Calculated properties

BiAg$_3$Se$_4$ (P$\bar{4}$3m, No. 215) by BLYP => volume 31.3 Å³ per atom
TiCo3B (Pm-3m) by DFT (PBEsol) => volume 10.4 Å³ per atom
In$_2$AlBNP$_3$ (Cm, No. 8) by DFT (PBEsol) => volume 17.7 Å³ per atom
SnV$_4$N$_2$O (P$\bar{6}$m2, No. 187) by DFT (PBEsol) => volume 10.9 Å³ per atom
ordered Ga$_{0.2}$Al$_{0.8}$Sb (I$\bar{4}$m2, No. 119) by DFT (PBEsol) => volume 29.1 Å³ per atom
CuMgKSe$_2$ (P2/c, No. 13) by DFT (PBEsol) => volume 25.5 Å³ per atom
Ga$_2$ZnSe$_2$ (R$\bar{3}$m, No. 166) by DFT (PBEsol) => volume 25.3 Å³ per atom
SrCaBi4O8 (Cm), -1.2% biaxial strain in the (100) plane by r2SCAN+D4 => volume 17.3 Å³ per atom